Calculated properties

Formula; Symmetry; Case; Theory; Remark; Result
Si-I; -; Al–Cr complex (Al_Si–Cr_i), net spin 4 μB at charge +1 and 5 μB at charge 0; HSE06 hybrid DFT; "the carrier changes its orbital on the way; such barriers missed their lab check, and real ones can be far lower"; "Marcus capture barrier (electron capture at charge +1) 2.27 eV; Marcus capture barrier (hole capture at charge 0) 0.16 eV"
single interstitial Pd atom in a-HfO2; -; charge 0, mean over cells; DD-PBE0 on r²SCAN geometries; "not checked against measurements; a learned potential made the glass; may be too low, as a lower state was found"; barrier to migrate 10 Å from its lowest site 2.38 eV
CoSi2; Fm-3m; fluorite-type structure, under a constant hydrostatic tension of 2 GPa, in shear on (001) along [110], other stresses relaxed, stress and strain counted from the hydrostatic state; DFT (PBEsol); -; "true shear stress (at 1.4% shear strain) 1.32 GPa; true shear stress (at 3.5% shear strain) 3.27 GPa; true shear stress (at 7% shear strain) 6.26 GPa; true shear stress (at 10.5% shear strain) 8.62 GPa"
wurtzite GaN; -; Cd–O complex (Cd_Ga–O_N), charge 0, atom: O with 3 Ga at 1.95 to 1.97 Å and 1 Cd at 2.28 Å, part of the defect; r2SCAN meta-GGA; -; Bader charge of O (ground state) -1.31 e
reactant-side complex in the gas-phase protolytic ligand exchange SnCl4 + HN(CH3)2 → Sn(N(CH3)2)Cl3 + HCl; -; singlet; r²SCAN-D4//ωB97X-D3(BJ); not checked against measurements; enthalpy at 298 K relative to the separated reactants -82.3 kJ/mol
alpha-quartz SiO2; -; Ge–S complex (Ge_Si–S_O), charge +1, spin 1/2, about C1 symmetry, nucleus: O with 2 Si at 1.62 Å, 3.31 Å from the atom with the most spin; PBEsol on HSE06 geometries; -; "isotropic ¹⁷O hyperfine coupling a -4.54 MHz; axial ¹⁷O hyperfine coupling b (A∥ = a + 2b) -2.74 MHz; quadrupole coupling eQVzz/h of ¹⁷O -4.98 MHz; net spin on the atom (in its Voronoi cell) 0.019 electrons"
amorphous Ga-Zn oxide (Ga:Zn = 5:1); -; "H atom (neighbours Ga at 1.60 Å (which has 4 O); nearest O at 2.42 and 2.57 Å; H at 1.53 Å) at two interstitial H from a split H2 (charge 0; as one H on metal and a hydroxyl; the metals nearest to either H are Ga at 1.6 Å, Ga at 2.4 Å, Ga at 2.5 Å, Zn at 2.8 Å and Ga at 3.0 Å)"; HSE06 on r²SCAN geometries; "such values missed their lab check, which had only other elements; a learned potential made the glass"; "quadrupole coupling C_Q of ²H 0.067 MHz; field-gradient asymmetry η 0.14"
the reaction RuCp2* → Ru(cyclo[CCHCHCHCH])(Cp)* + H* on Ru(10-15) precovered with 1.8 (Cp) per nm²; -; 1.69 nm² cell; harmonic transition-state theory on rev-vdW-DF2; "this method missed its lab check on clean surfaces' barriers; may be too fast, as any rise to the separated fragments isn't counted"; log10 of the reaction probability per collision from the gas (300 °C, if the layer doesn't block it) 0.0
diamond-cubic Ge; Fd-3m; N on Ge's site next to Si on Ge's site, at the measured lattice, charge 0, spin 1/2, about Cs symmetry, nucleus: Ge with 3 Ge at 2.44 to 2.45 Å, with the most spin; PBEsol on HSE06 geometries; -; net spin on the atom (in its Voronoi cell) 0.300 electrons
amorphous Ga-Zn oxide (Ga:Zn = 2:1); -; "O atom (bonded to 2 Ga and 2 Zn; to 2 Ga and 1 Zn without the defect; 2.77 Å from the defect) at an O vacancy holding one H (charge -1; as H on metal; the missing O was bonded to 2 Ga and 1 Zn; nearest metals Ga at 1.7 Å, Zn at 2.0 Å, Ga at 2.5 Å, Zn at 3.0 Å and Ga at 3.1 Å)"; HSE06 on r²SCAN geometries; "such values missed their lab check; a learned potential made the glass; metals trap two of the electrons"; quadrupole coupling C_Q of ¹⁷O 3.72 MHz
HfS2; P-3m1; 1T polytype, in tension along [0001], other stresses relaxed; optB88-vdW; -; "true tensile stress (at 1% tensile strain) 0.34 GPa; true tensile stress (at 2.5% tensile strain) 0.75 GPa; true tensile stress (at 5% tensile strain) 1.21 GPa; true tensile stress (at 7.5% tensile strain) 1.48 GPa; true tensile stress (at 8.8% tensile strain) 1.58 GPa; true tensile stress (at 10% tensile strain) 1.61 GPa"
a free-standing (101) film of 8 cation layers cut from polar orthorhombic (Pca21) HfO2; -; polar axis c, with 2 × (F⁻ added on the positive face and O replaced by F on the negative face) per 36 Å² cell; r²SCAN+rVV10; "not checked against measurements; it may have no barrier to the lower form; only metastable; the k-mesh can miss a band edge"; "electron affinity (from the bulk band edge, polarization's positive face) 2.99 eV; electron affinity (from the bulk band edge, polarization's negative face) 2.47 eV"
ZrHfO4; Pc; La–Ta complex (La_Hf–Ta_Hf), polar orthorhombic phase, Hf and Zr in alternate (001) planes, charge -1, spin 1/2, about C1 symmetry, nucleus: O with 1 Ta at 2.09 Å, 2 Zr at 2.13 to 2.26 Å and 1 Hf at 2.27 Å, 2.09 Å from the atom with the most spin; r²SCAN on HSE06 geometries; -; "quadrupole coupling eQVzz/h of ¹⁷O -1.68 MHz; net spin on the atom (in its Voronoi cell) 0.023 electrons"
β-Ga2O3; C2/m; F on O's site next to Li on Ga's site, charge 0, spin 1/2, on the Ga site with 4 O at a mean 1.84 Å and the O site with 3 Ga at a mean 1.91 Å, about C1 symmetry, nucleus: Ga with 4 O at 1.82 to 1.89 Å, 1.89 Å from the atom with the most spin; HSE06 hybrid DFT; the isotropic part lacks core polarization; "isotropic ⁶⁹Ga hyperfine coupling a -81.2 MHz; axial ⁶⁹Ga hyperfine coupling b (A∥ = a + 2b) 1.35 MHz"
hydrogenated amorphous carbon (a-C:H) with 36% H (modelled as C96H54); -; reaction C-C + HBr → C-Br + H-C of one molecule with one C-C bond, at one 1.58 Å bond picked as typical, with the attacked C bonded to 2 H and 2 C, and the leaving C to 1 H and 3 C at angles of 101°, 106° and 113° to the bond; transition-state theory on r²SCAN+rVV10; "not checked against measurements; the glass is a bond-switching model; the highest of 2 saddles; no tunnelling or back reaction"; log10 of the prefactor in s⁻¹ (including the zero-point term, 900 °C) 13.0
clean Cu(111); -; "surface Cu atom (bonded to 9 Cu, and to Si of the adsorbate; 0.1 Å below the adsorbate-free surface's top heavy atom; one of 2 alike) beside the adsorbed product of the step SiH2* → SiH* + H* (earlier: SiH4 dissociates at its bond to H, then the fragment gives H to the face), coverage 1.14 per nm²"; r²SCAN+rVV10; the product may have lower forms; "shortest bond length Cu-Cu 2.41 Å; longest bond length Cu-Cu 2.83 Å; bond length Cu-Si (to the adsorbate) 2.20 Å"
the aqueous cleavage of the Y-O bond of Y(OH)2(H2O)-OSi(OH)3 (a cluster model of a silicate of Y) by water; -; 3 further explicit waters, in pure water, hydrolysis; ωB97M-V/SMD//B3LYP-D4; "this method missed its lab check; the metal has fewer neighbors than in many solids, so may react far more easily than its film; the metal may hold too few waters; ωB97M-V's barriers on metals are below measured ones; forms with a further bridge, which can be much lower, were left out"; "Gibbs energy barrier at 25 °C (largest rise from the reactants or any minimum reached first) 30.7 kJ/mol; log10 of the Eyring rate per bond in s⁻¹ (25 °C, in pure water) 7.4"
clean Ir(111); -; Ge atom (bonded to 4 Cl, and to Ir of the surface) of intact adsorbed GeCl4, coverage 0.98 per nm²; r²SCAN ΔSCF on r²SCAN+rVV10 geometries; "its lab check passed, but had no case like this; partly dissociated, with a bond stretched by over 18%; a 3p hole stands in for the 3d one; at best metastable, as a reacted form is lower"; core-level Ge 3d5/2 binding energy (from the Fermi level, calibrated to one measured line) 30.22 eV
NH2/NH-terminated β-Si3N4(0001) (6.0 NH2 nm⁻², 6.0 NH nm⁻²); -; band of the rock of NH2 bonded to Si (3 modes per cell) at the reacting site before the step N-H* + RuCp2 → N-Ru(C5H5)* + CpH, 1.5 nm² cell; rev-vdW-DF2; not checked against measurements; infrared intensity (per cell, field normal to the surface) 3.6 km/mol
cleavage of the Si-N bond in Si(NH2)2(OH)-NHSiH3 (a Si3N4 model cluster) by aqueous F⁻; -; no further explicit waters, etchant at 1 mol/L, associative path; DLPNO-CCSD(T)/CBS//B3LYP-D4 plus ωB97M-V/SMD solvation; "this method missed its lab check; with so few waters the separated reactants lie too high, so the etchant seems too reactive"; "Gibbs energy of the reactant complex relative to the separated reactants (25 °C) -27.3 kJ/mol; Gibbs energy of the first transition state relative to the separated reactants (Si-F forms, 25 °C) 8.3 kJ/mol; Gibbs energy of the intermediate relative to the separated reactants (adduct, 25 °C) -33.2 kJ/mol; Gibbs energy of the second transition state relative to the separated reactants (Si-N breaks and H transfer, 25 °C) 38.5 kJ/mol; Gibbs energy of the product complex relative to the separated reactants (25 °C) -42.7 kJ/mol"
interstitial oxygen close to the interface between Al2O3 and Al0.25Ga0.75N(0001); -; 4.8 Å into the Al0.25Ga0.75N from interface 1, the Ga face, (0001), of Al0.25Ga0.75N against Al2O3, bonded to 2 Al + 2 Ga at charge +2, bonded to 3 Al at charge -2; HSE06 hybrid DFT; "one site in one model; the defect moves or rebonds away from this site"; "net spin moment (charge state -2) 0.00 μB; length of the O atom's shortest bond, to Al (charge state -2) 1.733 Å; intrinsic atomic orbital (IAO) charge of the O atom (charge state -2) -0.91 e"
amorphous gallium zinc oxide with an atomic Ga:Zn ratio of 1:2; -; Zn atom (bonded to 4 O at 1.94 to 2.02 Å), defect-free, quenched sample 4; HSE06 on r²SCAN geometries; "such values missed their lab check; a learned potential made the glass; the sign means little, as η is near 1"; quadrupole coupling C_Q of ⁶⁷Zn -15.7 MHz
In-Ga-Zn oxide (amorphous, 1:4:1 metal atomic ratio); -; "O atom (neighbours Ga at 1.86 Å (which has 4 O), Ga at 1.94 Å (4 O), Zn at 2.07 Å (5 O), In at 2.35 Å (6 O); 3.4 Å from the defect) at an O vacancy holding one H (charge -1; as H on metal; the missing O was bonded to 1 In and 2 Ga; nearest metals In at 1.8 Å, Ga at 1.8 Å, Ga at 2.4 Å, Ga at 3.2 Å and Ga at 3.3 Å)"; r2SCAN meta-GGA; "such values missed their lab check; a learned potential made the glass; metals trap two of the electrons, and in HSE06 such forms are almost never as stable as charge +1"; "quadrupole coupling C_Q of ¹⁷O 2.90 MHz; field-gradient asymmetry η 0.45"
yttrium-doped tetragonal Hf0.5Zr0.5O2 (space group P42/nmc) with Y on 12.5% of its cation sites and compensating vacancies on 3.12% of its O sites; -; clamped to the polar phase's (001) plane at -2% biaxial strain, in its own lowest orientation, one quasi-random Hf14Zr14Y4O62 cell; HSE06 on r²SCAN+rVV10 geometries; not checked against measurements; "highest filled level relative to the polar Pca21 film's (aligned at the anions) 0.04 eV; lowest empty level relative to the polar Pca21 film's (aligned at the anions) 0.16 eV"
short-circuited TiN(111)/Hf0.5Zr0.5O2(001)/TiN(111) capacitor with a polar Pca2_1 film and Ti-terminated electrodes; -; 8 cation planes thick, ordered alloy, rock-salt TiN strained to fit the film, abrupt single-domain model, polarization counted from cubic fluorite, polarized from bottom to top, with one added O atom between cation planes 3 and 4 from the bottom, one per 79 Å², neutral cell; LDA on r²SCAN+rVV10 geometries; "not checked against measurements; the film became distorted at an interface"; formation energy of the added O (relative to O2 at 0 K, uncorrected) -3.17 eV
MoI4-then-(CH3)2NNH2 thermal ALD of Mo2N on Mo/N-terminated β-Mo2N (001); -; doses: 10 Pa for 2 s then 100 Pa for 10 s, with 5 s purges; a mean-field microkinetic model on optB88-vdW//rev-vdW-DF2 (worse than guessing on published processes); "this model missed its lab check; the model lacks some of a nitride's states, so a lack of growth may be false; growth from the precursor alone may be false; saturation is unsure, as dense layers rebuild the surface; no growth of Mo2N, with solid C favoured; that may be false, as this functional puts deposition too far uphill"; "net Mo growth per cycle (300 °C) 0.032 atoms/nm²; net N growth per cycle (300 °C) 0.032 atoms/nm²"
monoclinic ZrO2; P21/c; Ti on Zr's site next to a vacancy of O, charge -1, spin 1/2, on the O site with 3 Zr at a mean 2.09 Å, about C1 symmetry, nucleus: O with 3 Zr at 2.12 to 2.26 Å and 1 Ti at 2.18 Å, 2.18 Å from the atom with the most spin; r²SCAN on HSE06 geometries; -; net spin on the atom (in its Voronoi cell) 0.019 electrons
wurtzite AlN; -; Ca–Li complex (Ca_Al–Li_Al), charge -2, spin 1/2, about Cs symmetry; DD-PBE0 on HSE06 geometries; -; "net spin on all the Al atoms 0.00 electrons; net spin on all the Ca atoms 0.04 electrons; net spin on all the Li atoms 0.00 electrons; net spin on all the N atoms 0.95 electrons"
Cp overlayer on the (100) face of rhodium; -; 1.16 nm² cell; rev-vdW-DF2; -; "work function (0.9 per nm²) 4.66 eV; mean Bader charge per adsorbate (0.9 per nm²) -0.16 e; work function (1.7 per nm²) 4.18 eV; mean Bader charge per adsorbate (1.7 per nm²) -0.23 e; work function (2.6 per nm²) 3.92 eV; mean Bader charge per adsorbate (2.6 per nm²) -0.28 e"
AlN in the flat-layer P6_3/mmc-type hexagonal structure (planarity imposed), with Zn on 16.7% and Zr on 16.7% of cation sites; -; clamped to the wurtzite phase's (0001) plane at +3% biaxial strain, one quasi-random Al32Zn8Zr8N48 cell; r2SCAN meta-GGA; not checked against measurements; "lattice constant a 3.322 Å; lattice constant c 4.485 Å"
porous OSG (SiCOH) network of composition Si27C18O45H54 with three Si atoms for every two methyl groups; -; reaction Si-CH3 + HBr → Si-Br + CH4 of one molecule with one Si-CH3 bond, at one 1.84 Å bond picked as typical, with the attacked Si bonded to 3 O and 1 C, and the leaving C to 3 H and 1 Si at angles of 110°, 111° and 111° to the bond; PBE0-D3(BJ) on r²SCAN+rVV10 geometries; "barely checked against measurements; the glass is a bond-switching model; probably about 0.2 eV too low, to judge by coupled cluster on molecules"; "transition-state energy (relative to the free gas and the empty glass) 1.51 eV; activation barrier (from the molecule's lowest state beside the bond) 1.91 eV"
wurtzite ZnO; P63mc; N–N complex (N_O–N_O), charge -1, Cs symmetry, atom: the defect's N with the longer distance to its nearest Zn, with 4 Zn as neighbours; r2SCAN meta-GGA; -; "on-site force constant (stiffest axis, with all other atoms held) 16.6 eV/Å²; on-site force constant (middle axis, with all other atoms held) 15.3 eV/Å²; on-site force constant (softest axis, with all other atoms held) 14.0 eV/Å²"